Computed values

aqueous [ReO3(C2HO4)(H2O)2], distorted octahedral, singlet, ligand bound by 1 carboxyl O, protonated at carboxyl O; ligand, in any protonation state: oxalate; B3LYP-D4/C-PCM with no outer waters; Re–O(carboxyl) bond length: 2.133 Å; length of the terminal Re–oxo bond: 1.713 Å; shortest Re–O(aqua) bond length: 2.232 Å; maximum Re–O(water) bond length: 2.249 Å
cubic AlSc (space group Pm$\bar{3}$m), vacancy-assisted Co migration, at a Sc lattice site with a paired Sc vacancy, rich limits bounded by the pure elements or by spontaneously forming vacancies, no competing compounds included; PBEsol on r2SCAN geometries (remark: the same calculation in r2SCAN missed its lab check; the whole cell distorts, so it may depend on the cell's size; may not be converged with the cell's size; diffusion in real samples may be far faster); activation energy of diffusion with equilibrium vacancies, Sc-rich: 2.64 eV; activation energy of diffusion with equilibrium vacancies, Al-rich: 1.71 eV
CdTe, As$_\text{Te}$–H$_\text{i}$, net charge 0 e; r2SCAN; average Bader charge of 4 Cd atoms 2.9 Å from the defect center: 0.58 e; average Bader charge of 3 Te atoms 4.4 Å from the defect center: -0.59 e; average Bader charge of 4 Te atoms 4.6 Å from the defect center: -0.60 e; average Bader charge of 3 Te atoms 5.0 Å from the defect center: -0.60 e
Si3Ge (P-4m2) with Cd on 6.25% of the Ge sites (7.5×10²⁰ cm⁻³), ordered alloy, periodic array of neutral dopants, at the undoped r2SCAN lattice, no spin-orbit coupling; LAK on r2SCAN geometries (remark: not checked against measurements; its carriers are neither clearly free nor bound; the valence band edge is ill-defined); calculated majority-spin in-gap impurity band centroid above the valence band edge: 0.12 eV; calculated energy of the in-gap impurity band bottom in the majority-spin channel with respect to the valence band edge: -0.15 eV; calculated majority-spin in-gap impurity band maximum above the valence band edge: 0.32 eV; majority-spin in-gap impurity band (IB) filling factor: 49 %; projection of the spin-up (majority) in-gap impurity band onto the Cd atom: 15 %; fraction of the majority-spin in-gap impurity band localized on the nearest neighbors of Cd: 25 %